When a surface Ir atom (bonded to 9 Ir, and to Cl of the adsorbate; level with the adsorbate-free surface's top heavy atom; one of 5 alike) beside reacted WCl6 (split into Cl5W (on Ir) and Cl (on Ir)) on bare Ir(111) (coverage 0.98 per nm²) is calculated with RPBE ΔSCF on r²SCAN+rVV10 geometries (remark: its lab check passed, but had no case like this; other products may be lower), the Ir 4f7/2 XPS peak position on a Fermi-referenced binding-energy scale calibrated with one measured line is 60.51 eV and the Ir 4f7/2 BE shift from the substrate signal is -0.30 eV.